ScTiTaO6 [P42nm] / DFT (r2SCAN) / gap slope with pressure: 15.4 meV/GPa / calculated gap slope with log volume: -3.38 eV / calculated least direct gap slope with log volume: -4.08 eV / hydrostatic bulk modulus: 219 GPa
Pt$_4$GaSn [P4/mmm, tetragonal] / DFT (r2SCAN) / plasma frequency: 7.51 eV / rms Fermi velocity: 10.8 ×10⁵ m/s / resistivity times mean free path: 9.74 ×10⁻¹⁶ Ω m² / lowest plasma frequency: 7.42 eV / highest plasma frequency: 7.69 eV / resistivity times mean free path along best axis: 9.52 ×10⁻¹⁶ Ω m²